First-principles data

* cubic BAs [F$\bar{4}$3m], $\mathrm{Si_{B}}$-$\mathrm{C_{As}}$ associate, charge 0, C3v symmetry, local vibrational mode: the 6th highest of 9, mostly of atoms other than the defect's C and Si, in a phonon gap: DFT-r2SCAN kinetic energy fraction of the mode localised on the largest contributor of the 3 B neighbours at 1.72 Å from the defect C 0.29, fraction of the mode's kinetic energy on a B atom 1.72 Å from the defect's C atom (2nd largest fraction among 3 such atoms) 0.29, squared amplitude of the normalised mass-weighted eigenvector on a B atom 1.72 Å from the defect C, 3rd largest of 3 such values 0.29
* alpha-Al$_{2}$O$_{3}$, $\mathrm{Be_{Al}}$, charge +2, spin 3/2, about C3 symmetry, nucleus: Al with 6 O at 1.85 to 1.97 Å, 3.41 Å from the atom with the most spin, mean of 3 alike: r2SCAN on HSE06 geometries aluminum-27 nuclear quadrupole coupling eQV_zz/h 1.84 MHz, ∫(ρ↑ − ρ↓) dV over the atom's Voronoi cell -0.001 electrons
* β-Si$_{3}$N$_{4}$, $\mathrm{Ir_{i}}$, q = -3: DFT-r2SCAN (remark: such values missed their lab check; the frozen core may make Si's shifts 10 to 20% too large) ΔE$_{B}$(Si 2p) w.r.t. perfect bulk (initial-state approx., 1 atom, 2.3 Å from defect center) -2.12 eV, average initial-state Si 2p core-level shift (CLS, binding-energy scale) from pristine bulk for 2 atoms in the shell 2.4 Å from the defect center, lower in value of the shell's 2 environments -1.67 eV, initial-state chemical shift of the silicon 2p binding energy, referenced to the perfect lattice, for the atom with the higher value of 2 distinct kinds lying 2.4 Å from the centre of the defect -1.57 eV, ΔE$_{B}$(Si 2p) w.r.t. perfect bulk (initial-state approx., 1 atom, 3.2 Å from defect center) -0.83 eV, ΔE$_{B}$(Si 2p) w.r.t. perfect bulk (initial-state approx., 1 atom, 3.3 Å from defect center) -1.12 eV
* In on Hf's site near the interface of amorphous HfO2 on amorphous InGaZn4O7, 2.6 Å into the amorphous HfO2 from interface 1, at a site bonded to 7 O: DFT-HSE06 (remark: one site in one model; this method missed its lab check) isotropic 17O hyperfine splitting constant of the atom bearing the most spin density, in the 0 charge state -49.3 MHz
* CH$_{3}$CCH$_{3}$_ads → CH$_{3}$CCH$_{2}$_ads + H_ads on aluminum-terminated NiAl(100): r2SCAN+rVV10//rev-vdW-DF2 (remark: the same calculation in rev-vdW-DF2 missed its lab check) activation energy from the adsorbed reactant 0.97 eV
* aqueous cleavage of the Si-O bond of Si(OH)3-OC(O)CH3 (a cluster model of deposited SiO2) by acid hydrolysis with H3O⁺, explicit solvation by 3 further H2O, 1 mol dm⁻³ etchant, by an associative mechanism: ωB97M-V/SMD//B3LYP-D4 (remark: this method missed its lab check; probably too high, as the hydronium must stay beside the bond) gas-phase ΔE$_{el}$ part of the activation Gibbs energy at 25 °C -54.0 kJ mol⁻¹, continuum solvation contribution to the Gibbs energy of activation at 25 °C 35.2 kJ mol⁻¹, ZPE contribution to ΔG‡ at 25 °C 17.7 kJ mol⁻¹, thermal enthalpy component of the free energy barrier at 25 °C -6.4 kJ mol⁻¹, −TΔS contribution to ΔG‡ at 25 °C 67.3 kJ mol⁻¹
* B diffusion into the Ru(10$\bar{1}$1) surface, θ_B = 1.5 atoms/nm², lowest surface minimum → lowest subsurface minimum ≤ 2.15 Å deep: BEEF-vdW + harmonic transition-state theory on rescaled rev-vdW-DF2 geometries and vibrations (remark: not checked against measurements) log₁₀[k(200 °C)/s⁻¹] -5.6, log₁₀[k(300 °C)/s⁻¹] -2.3, log₁₀[k(400 °C)/s⁻¹] 0.0
* (0001) face of wurtzite-structure ZnO after hydroxylation, carrying 5.6 OH bridges per nm², O atom (in HO2; bonded to H and O, and to Zn of the surface; accepting an H bond from O, donating an H bond to O) of reacted H2O2 (split into HO2 (on Zn) and H (on O)), areal coverage of 0.92 per square nanometer: r2SCAN on r2SCAN+rVV10 geometries (remark: the slab has an unscreened polarization field; other products may be lower) net Bader charge of the oxygen atom in the ground state -0.76 e, final-state Bader charge of O, including the core-hole charge -0.46 e, Bader electrons gained by the adsorbate upon core-hole creation (overestimates the charge transfer) 0.36